compound & case & theory & remark & result \\
\hline
surface reaction RuCl4(ads) + Al(ads) → RuCl3(ads) + AlCl(ads) on Ru(0001) bearing 13.8 preadsorbed Al per nm² & 1.02 nm² surface supercell & harmonic transition-state theory on optB88-vdW//rev-vdW-DF2 & the same calculation in rev-vdW-DF2 missed its lab check on clean surfaces' barriers; the surface itself rearranges; the barrier may be too low, as DFT didn't follow the whole path; may be too fast, as any rise to the separated fragments isn't counted & log10 of the forward rate coefficient in s⁻¹ per surface site at 200 °C, for unit coverages of the reactants 4.2; log10 of the forward rate coefficient in s⁻¹ per surface site at 300 °C, for unit coverages of the reactants 5.9; log10 of the forward rate coefficient in s⁻¹ per surface site at 400 °C, for unit coverages of the reactants 7.0 \\
CH3OH* → CH3* + OH* on CO/Rh(211) (CO precoverage = 9.4 nm⁻²) & 1.07 nm² surface supercell & harmonic transition-state theory on r2SCAN+rVV10//rev-vdW-DF2 & the same calculation in rev-vdW-DF2 missed its lab check on clean surfaces' barriers; the slab's lower magnetic state isn't used & log10 of the forward rate constant in s⁻¹ at 200 °C -7.6; log10 of the forward rate constant in s⁻¹ at 300 °C -4.1; log10 of the forward rate constant in s⁻¹ at 400 °C -1.6; log10(reaction probability per collision from the gas) at 300 °C, site blocking by the layer ignored -13.0 \\
CHCHCCHC* → CHCCHC* + CH* on Ir(100) & - & harmonic transition-state theory on rev-vdW-DF2 & this method missed its lab check on barriers & log10 of the forward rate constant in s⁻¹ at 200 °C 0.4; log10 of the forward rate constant in s⁻¹ at 300 °C 2.7; log10 of the forward rate constant in s⁻¹ at 400 °C 4.2; log₁₀(k_−1/s⁻¹), reverse step, per site with θ = 1 for each reacting adsorbate, T = 300 °C -1.8 \\
bond-breaking step CH3CH2I* → CH3CHI* + H* on chlorine-precovered molybdenum (110), 8.9 Cl nm⁻² & 1.12 nm² surface supercell & harmonic transition-state theory on rev-vdW-DF2 & this method missed its lab check on clean surfaces' barriers; the layer rearranges into a higher form than its reference, and a lower one may exist & log10 of the forward rate constant in s⁻¹ at 200 °C -6.8; log10 of the forward rate constant in s⁻¹ at 300 °C -3.5; log10 of the forward rate constant in s⁻¹ at 400 °C -1.2; log₁₀(k_−1/s⁻¹), reverse step, per site with θ = 1 for each reacting adsorbate, T = 300 °C 9.4; log10(reaction probability per collision from the gas) at 300 °C, site blocking by the layer ignored -17.3 \\